Within SevenNet-0 (machine-learned potential), Ag2SiTe3 (#14) is found to have a B_0 of 25 GPa. SnGaPt4 (#123) was studied in WC (remark: doubtful), where its DOS within ~0.2 eV of E_F equals 0.355 states/eV per atom. Zn5CuPd2 (#139) was studied in r2SCAN+rVV10, where its DOS within ~0.2 eV of E_F equals 0.307 states/eV per atom. Within r2SCAN+SOC, Sn5Ni4Ge3 (#215) (+2.4% uniaxial strain along [001]) (remark: doubtful) is found to have a DOS within ~0.4 eV of E_F of 0.351 states/eV per atom. Pt2Ge (I4/mmm) was studied in LAK, where its DOS within ~0.2 eV of E_F equals 0.247 states/eV per atom and its average Fermi velocity equals 11.17 10⁵ m/s. HfPt2Se6 (R-3) was studied in r2SCAN+D3(BJ), where its directionally averaged hole effective mass (harmonic mean) equals 0.552 mₑ. Within PET-MAD-S 1.6 (machine-learned potential), LiBaBi (P63/mmc) is found to have a C44 of 22.07 GPa, a Voigt-Reuss-Hill Poisson ratio ν_VRH of 0.179, a polycrystalline longitudinal elastic wave velocity v_l of 3.014 km s⁻¹, an isotropic aggregate V_S of 1.885 km s⁻¹ and a Debye characteristic temperature from elastic data of 191.2 K. Y3InN (Pm-3m) (+2.25% biaxial strain in the (001) plane) was studied in r2SCAN meta-GGA, where its volume per atom equals 23 Å^3/atom.